crystal	symmetry	case	measured	functional	remark	ΔE_f [eV/atom]
GaIn₅S₃Se₃	Cm	two-dimensional crystal, 1-layer-thick film	-	r2SCAN+D3(BJ)	-	-0.65
Ba₂MgSr₈	C2/m	-	-	r2SCAN+D4	doubtful: it includes the strain energy of another functional's geometry	0.03
Ca₂MnN₃	P1̄	-	-	BEEF-vdW	doubtful: it includes the strain energy of another functional's geometry	-0.81
FeMn₂Sn	F4̄3m	-	-	PET-OMat-S (machine-learned potential)	-	0.10
NiO₄V	C2/m	-	-	HSE06	doubtful: it includes the strain energy of another functional's geometry	-1.76
Ga₂OSc₆	Fm3̄m	-	-	SevenNet-0 (machine-learned potential)	-	-1.03
O₄WZn	I4₁/a	-	O4WZn (P2/c): formation enthalpy -293 kcal/mol (298 K)	r2SCAN	-	-2.02
Ga₂In₂Sb₂Te₉	C2/m	-	-	PET-OMat-S (machine-learned potential)	doubtful: it includes the strain energy of another functional's geometry	-0.20
Au₂LiO₄P	I4̄	-	-	LDA	doubtful: it includes the strain energy of another functional's geometry	-1.33
double perovskite Ba₂MoNiO₆	-	-	-	LDA	doubtful: it includes the strain energy of another functional's geometry	-2.53
MgTe₄Y₂	C2/m	-	-	rSCAN	doubtful: it includes the strain energy of another functional's geometry	-1.49
Cu2GaAsSe4	I-42m	-	-	HSE06	doubtful: it includes the strain energy of another functional's geometry	-0.30